First-principles data

Compound & Space group & Case & Theory & Remark & Result \\
\hline
amorphous InGaZnO4 capped with amorphous SiO2 & - & O atom (bonded to 2 Zn at 1.93 to 2.03 Å, 1 Ga at 1.95 Å and 1 In at 2.04 Å; 2.6 Å from the defect's centre; 3.4 Å into the amorphous InGaZnO4 from the interface) at an O vacancy with added Cl (charge +1; 3.3 Å into the amorphous InGaZnO4 from the interface) in a stack & PBEsol ΔSCF on HSE06 geometries & atoms' shifts narrowly missed their lab check; one small model of the interface; includes a wider rearrangement of the stack & O 1s core-level shift (CLS) referenced to the same atom in the defect-free cell 0.55 eV; initial-state contribution to the O 1s core-level shift relative to the same atom without the defect 0.61 eV; contribution of final-state screening to the oxygen 1s XPS shift compared with the same atom without the defect -0.06 eV \\
a-InGaZnO4 model prepared by cooling at 3 K/ps & - & O atom (bonded to 1 In, 1 Ga and 1 Zn; 2.75 Å from the defect) at an O vacancy holding one H (charge -1; as H on metal; the missing O was bonded to 1 In, 1 Ga and 1 Zn; nearest metals Ga at 1.6 Å, In at 1.9 Å, Zn at 1.9 Å, Ga at 3.2 Å and In at 3.5 Å) & HSE06 on r2SCAN geometries & such values missed their lab check; a learned potential made the glass; metals trap two of the electrons, and in HSE06 such forms are almost never as stable as charge +1; includes a lasting rearrangement of the glass & C_Q(¹⁷O) 4.65 MHz \\
CH3O* on dmbd-precovered Ru(0001) (1.3 dmbd/nm²) & - & 1.59 nm² cell, dmbd: 2,3-dimethylbutadiene & r2SCAN+rVV10//rev-vdW-DF2 & the same calculation in rev-vdW-DF2 missed its lab check on clean surfaces & reaction energy to form it from the gases CH4, H2O and H2 0.47 eV \\
a-In–Ga–Zn–O with cation ratio In:Ga:Zn = 1:1:2 & - & O atom (bonded to 2 In and 2 Zn; 3.96 Å from the defect) at interstitial H (charge -1; as H on metal; nearest metals Zn at 1.8 Å, Zn at 1.8 Å, Zn at 2.5 Å, Zn at 2.7 Å and In at 3.0 Å) & r2SCAN & not checked against measurements; a learned potential made the glass; usually not the lowest form at this charge; without the cell's charged background, about 0.2 eV higher per unit of positive charge; with the core hole its sign may differ & O 1s binding energy shift in the initial-state approximation, relative to the O mean in the pristine film -0.11 eV; initial-state O 1s core-level binding energy shift relative to the same atom in the defect-free structure -0.10 eV \\
reaction Hf(MeCp)(NH2)* → Hf(MeCp)* + NH2* on Hf/N-terminated HfN(100) & - & - & rev-vdW-DF2 & this method missed its lab check & energy barrier for the surface reaction from the adsorbed initial state 1.48 eV \\
TiSi2 & Cmcm & Sc diffusion by exchange with a vacancy, on Ti's site, paired with a vacancy of Ti, axes a < c < b & optB86b-vdW on r2SCAN geometries & the same calculation in r2SCAN missed its lab check; an upper bound & activation energy of diffusion at a fixed vacancy concentration 4.93 eV \\
m-HfO2 & - & Mg–Ti defect pair (MgHf–TiHf), net spin 0 μB at charge 0 and 1 μB at charge -1, in a metastable form at charge 0 & HSE06 & may be a broken-symmetry spin state; one charge is never the lowest (negative U); such values missed their lab check & effective vibrational quantum ħΩ at charge 0 along the generalized coordinate Q between charge states 0 and -1 24 meV; reorganization energy in charge state -1, from the optimized geometry of charge state 0 1.07 eV; Huang–Rhys factor in charge state -1, starting from the geometry of charge state 0 33; effective vibrational quantum ħΩ at charge -1 along the generalized coordinate Q between charge states 0 and -1 26 meV \\
Ni at the Cu(111)/C-terminated 3C-SiC(-1-1-1) coincidence interface & - & one solute atom per 0.72 nm², matched at 13:9 surface cells, rotated by 13.9°, SiC strained by -1.4% and -1.4% & r2SCAN & not checked against measurements; an idealized interface, with no sites tried inside the SiC & ΔE_seg for the most stable segregation site, bulk Cu substitutional reference (negative = attractive) -0.04 eV \\
zinc blende Al0.67Sc0.33N with Mg on 2.08% of the cation sites and Si on 2.08% of the cation sites & - & stress-free, one quasi-random Al30Sc16SiMgN48 cell & r2SCAN+rVV10 & the same calculation in HSE06 missed its lab check & calculated Eg (counting any defect levels) 3.00 eV \\
the second transition state in the aqueous cleavage of the Ti-N bond of TiF3-NH2 (a cluster model of the oxidised surface of a nitride of Ti) by H2O2 (keeping its O-O bond) & - & 3 further explicit waters, etchant at 1 mol/L, a path on which the metal first binds the new group; at this point: 3 H transfers & B3LYP-D4/C-PCM & - & Ti–N_LG distance (LG: leaving group) 2.245 Å; imag. freq. (abs. value) 542 cm^-1 \\
Ge atom dissolved interstitially in amorphous Ru50Zr50 & - & relaxed from the largest voids, mean over sites & r2SCAN & a learned potential made the glass & Bader charge of Ge at its equilibrium site -0.86 e; Bader atomic volume of Ge in the relaxed resting position 18.9 Å3; m_Ge at the local minimum 0 μB; dNN of Ge at its relaxed site 2.48 Å \\
ZnF2(110) with an extra ZnF2 formula unit & - & reaction Zn(Me2amd)* + F* → ZnF(Me2amd)(g) (Me2amd = N,N'-dimethylacetamidinate) at the added Zn atom (originally bonded to 5 F), 1.65 nm² cell & rev-vdW-DF2//r2SCAN+rVV10 & not checked against measurements & etch product desorption energy 2.22 eV \\
amorphous In-Ga-Zn oxide (In:Ga:Zn = 2:3:1) & - & O atom (neighbours Ga at 1.92 Å (which has 4 O), Ga at 1.93 Å (4 O), Zn at 2.22 Å (4 O), Zn at 2.25 Å (4 O); 1.72 Å from the defect) at an O vacancy (charge +2; the missing O was bonded to 2 Ga and 1 Zn; nearest metals Ga at 2.0 Å, Zn at 2.1 Å, Zn at 2.7 Å, Ga at 3.2 Å and Ga at 3.2 Å) & r2SCAN with half a core hole & such values missed their lab check; a learned potential made the glass; includes a lasting rearrangement of the glass & O K-edge absorption onset shift relative to the same atom without the defect 0.27 eV; O K-edge absorption centroid shift relative to the same atom without the defect -0.20 eV \\
Ge(001)-(2×1) with all other surface sites capped by H & - & reaction SnCl2(g) → SnCl2* (addition to dangling bonds; the Sn atom bridges the two sites) at the two atoms of one dimer (bare Ge and bare Ge), 2.56 nm² cell & r2SCAN+rVV10 & not checked against measurements; one of the step's bonds has already formed & adsorption energy of the reactant before it reacts (negative values mean binding) -1.89 eV \\
polar orthorhombic (Pca21) HfO2 with Y on 6.25% of the cation sites and Mo on 3.12% of the cation sites & - & stress-free, one quasi-random Hf29Y2MoO64 cell, single domain, axis 1 the long one and 3 along the polarization as counted from fluorite & r2SCAN+rVV10 & - & clamped-ion contribution to the piezoelectric constant e33 0.62 C/m²; ionic contribution to the piezoelectric coefficient e33 -2.12 C/m²; clamped-ion C33 447 GPa \\
Si dangling bond with one Ge, one O and one Si neighbour near the interface of HfO2/SiO2 on (001)-oriented Si0.5Ge0.5 strained to Si & - & 0.7 Å into the Si0.5Ge0.5 from interface 1, the upper (001) face of Si0.5Ge0.5 against SiO2, total charge 0, reaction: among the atoms of Si• + H2S, a step that breaks Ge-Si, Hf-S and S-H and forms Si-H and Si-S & LC-ωPBE & one path at one site in one model; not checked against measurements & formation energy of the initial state from the neutral dangling bond and gas-phase H2S -0.79 eV; EFS relative to neutral DB + H2S(g) -0.42 eV \\
surface reaction Rh(CH2CHCH2)(CO)2_ads → Rh(CH2CHCH)(CO)2_ads + H_ads on Rh(211) with 7.5 × 10¹⁴ cm⁻² of preadsorbed CO & - & 1.07 nm² cell & RPBE//rev-vdW-DF2 & the layer rearranges into a higher form than its reference, and a lower one may exist; the barrier may be too high, as the path starts above the reactants' lowest state; the reactant is unbound in this method, so this means little & energy barrier for the surface reaction from the adsorbed initial state 0.94 eV \\
polar orthorhombic (Pca21) ZrO2 with Sr on 6.25% of the cation sites and W on 6.25% of the cation sites & - & stress-free, one quasi-random Zr28Sr2W2O64 cell & LDA & not checked against measurements & calculated Eg (counting any defect levels) 2.58 eV \\
amorphous gallium zinc oxide with an atomic Ga:Zn ratio of 2:1 & - & Zn atom (bonded to 4 O; 3.78 Å from the defect) at an O vacancy (charge 0; the missing O was bonded to 3 Ga; nearest metals Ga at 1.5 Å, Ga at 1.9 Å, Ga at 2.2 Å, Ga at 3.1 Å and Zn at 3.4 Å) & r2SCAN & not checked against measurements; a learned potential made the glass; includes a lasting rearrangement of the glass; with the core hole its sign may differ & Zn 1s binding energy shift in the initial-state approximation, relative to the Zn mean in the pristine film 0.12 eV; initial-state Zn 1s core-level binding energy shift relative to the same atom in the defect-free structure 0.07 eV \\
CO on RuAl(110) with mixed Al/Ru termination & - & 1.01 nm² cell & optB88-vdW//rev-vdW-DF2 & not checked against measurements & average E_ads at 1.0 adsorbates/nm², negative for exothermic adsorption -2.20 eV; average E_ads at 3.9 adsorbates/nm², negative for exothermic adsorption -2.25 eV; average E_ads at 5.9 adsorbates/nm², negative for exothermic adsorption -2.25 eV; average E_ads at 7.9 adsorbates/nm², negative for exothermic adsorption -2.22 eV; average E_ads at 8.9 adsorbates/nm², negative for exothermic adsorption -2.08 eV; average E_ads at 9.9 adsorbates/nm², negative for exothermic adsorption -1.96 eV \\
transition state of the gas-phase protolysis Sc(acac)3 + HCl → Sc(acac)2Cl + Hacac & - & singlet path; Hacac: acetylacetone (enol), acac: acetylacetonate & ωB97X-D3(BJ) & - & distance between the Sc and O atoms of the bond being broken 2.17 Å; Mayer bond order of the breaking Sc–O bond 0.73; distance between the H and Cl atoms of the bond being broken 1.58 Å; Mayer bond order of the breaking H–Cl bond 0.50; d(Sc–Cl) of the forming bond 3.08 Å; Mayer bond order of the forming Sc-Cl bond 0.30 \\
CH3NCH2/Mo3Si(110) (Si-terminated, Si precoverage 11.8 nm⁻²) & - & 1.35 nm² cell & rev-vdW-DF2 & - & adsorbate net charge from Bader charge analysis -1.33 e; ΔΦ_ads -0.38 eV; highest harmonic wavenumber of the adsorbate 3011 cm^-1 \\
breaking of the Si–O bond (Si(OH)2-O in ring Si(OH)2O(SiH2O)4, cluster model of SiO2) by the H2PO4⁻ anion in aqueous solution & - & 3 further explicit waters, etchant at 1 mol/L, associative path & LC-ωPBE-D3(BJ)/SMD//B3LYP-D4 & this method missed its lab check & Gibbs free energy of the reactant complex relative to the separated reactants at 25 °C 6.5 kJ/mol; G_rel of the 1st TS (forming Si–O bond, 25 °C, zero at separated reactants) 32.4 kJ/mol; Gibbs free energy change for forming the intermediate adduct from the separated reactants at 25 °C 21.8 kJ/mol; ΔG(separated reactants → TS2) for Si–O bond cleavage with transfer of hydrogen at 25 °C 44.0 kJ/mol; Gibbs free energy change from the separated reactants to the product complex at 25 °C -0.1 kJ/mol \\
otherwise bare GaP(110) surface & - & reaction AsH2C(CH3)3(g) + CH3* → AsHC(CH3)3* + CH4(g) (exchange with a surface group; the molecule's H atom bonds to the surface group's C atom, and the rest of the molecule stays on the surface) at a surface Ga atom, a neighbouring P bears H, 1.25 nm² cell & HSE06-D3(BJ)//r2SCAN+rVV10 & its k-points omit Γ, so the gap may be too wide & lowest unoccupied eigenvalue of the final-state slab (E_vac = 0, any gas-phase product removed) -3.49 eV \\